Computed values

1. gaseous MgH(NEtMe), name: (ethylmethylamido)hydridomagnesium: ωB97X-D3(BJ) Mg–H distance (center to ligand) 1.700 Å, Mg-N internuclear distance 1.904 Å, H–Mg–N valence angle 177 °
2. gaseous MgH(iPr)⁻, doublet, anion of: hydrido(isopropyl)magnesium: ωB97X-D3(BJ) Mg–H distance (center to ligand) 1.790 Å, Mg–C distance (center to ligand) 2.168 Å, C–Mg–H valence angle 120 °